Calculated properties

We ran PBE on weissbergite (thallium antimony sulfide) and found that its formation energy is -0.34 eV per atom.

When orthorhombic Nb₅Na₃O₁₀ [Amm2, #38] is calculated with r²SCAN, the formation energy is -2.56 eV per atom.

When tetragonal W₂Hf₂SiH₅ [P4/nmm, #129] is calculated with r²SCAN, the formation energy is -0.32 eV per atom.

When tetragonal NiFeMn₂Sb₂ [P4̄m2, #115] is calculated with r²SCAN, the formation energy is -0.18 eV per atom.

When YCo2Al5 [Immm] is calculated with r²SCAN, the formation energy is -0.44 eV per atom.

We ran r²SCAN on T′-phase samarium cuprate and found that its formation energy is -2.90 eV per atom.

When orthorhombic CuBaGe₂O₆ [Ama2, #40] is calculated with r²SCAN, the formation energy is -1.90 eV per atom.

When hexagonal BiVK₆Te₃ [P6₃mc, #186] is calculated with r²SCAN, the formation energy is -0.93 eV per atom.

We ran r²SCAN on Rb2AuIn [Cmcm] and found that its formation energy is -0.21 eV per atom.

When Li3Yb3Sb2As [P-62m] is calculated with r²SCAN, the formation energy is -1.08 eV per atom.

We ran r2SCAN+rVV10 on Cs2PbZnF6 [Fm-3m] and found that its formation energy is -2.81 eV per atom.

When orthorhombic NiTaTlS₃ [Cmcm, #63] is calculated with r2SCAN+rVV10, the formation energy is -0.85 eV per atom.

When hexagonal TlHgBa [P6₃/mmc, #194] is calculated with r²SCAN, the formation energy is -0.55 eV per atom.

When Ag4SiO4 [P42/n] is calculated with r²SCAN, the formation energy is -1.11 eV per atom.

We ran HSE06 on rhombohedral AuYO₂ [R3̄m, #166] and found that its formation energy is -2.33 eV per atom.

We ran r2SCAN+rVV10 on hexagonal PdLaAs [P6₃/mmc, #194] and found that its formation energy is -1.40 eV per atom.